polar orthorhombic (Pca21) Hf0.25Zr0.75O2 with Ce on 6.25% of the cation sites (stress-free, one quasi-random Zr23Hf7Ce2O64 cell, lowest unconstrained path found for polarization reversal in 32 formula units) was studied in r2SCAN (remark: not checked against measurements; its saddle is one of uniform reversal), where its switching barrier equals 38.6 meV per formula unit.

Within HSE06 on r2SCAN+rVV10 geometries, Al-substituted polar orthorhombic Hf0.5Zr0.5O2 with Al on 6.25% of cation sites, having compensating vacancies on 1.56% and uncompensated vacancies on 1.56% of its O sites (σ = 0, Hf15Zr15Al2O62 SQS (one configuration), lowest path found for P reversal of 32 f.u., no constraint on the path) (remark: not checked against measurements; the saddle is unconfirmed; a path that begins at a vacancy wasn't tried) is found to have a switching barrier of 70.1 meV per formula unit.

Within HSE06 on r2SCAN+rVV10 geometries, wurtzite-type GaN with yttrium substituted on 8.33% of the cation sites (uniform switching path through layered-hexagonal, (0001) film, ε_biax = -1%, one quasirandom Ga44Y4N48 cell) (remark: not checked against measurements) is found to have a switching barrier of 548.2 meV per formula unit.

Within r2SCAN, HfO2 in the polar orthorhombic Pca2_1 structure with La replacing 3.12% and Gd replacing 3.12% of the cations, charge-balanced by vacancies on 1.56% of the O sites (zero external stress, single Hf30LaGdO63 SQS cell, concerted ferroelectric switching by O migration across the cation layers via Pbcm) (remark: not checked against measurements) is found to have a switching barrier of 163.0 meV per formula unit, an energy of the reversed state relative to the start, with the dopants left in place of -4.6 meV per formula unit and a spontaneous polarization (half the charge switched along c) of 67.6 μC/cm².